Calculated properties

[r²SCAN] Y2C2S [No. 15]: modulus of rigidity (G) = 58.9 GPa, Young's modulus (Y) = 147 GPa, Poisson ratio (ν) = 0.25, mass per unit volume = 4.51 g cm⁻³, bulk modulus under hydrostatic loading = 96.3 GPa, universal anisotropy = 0.43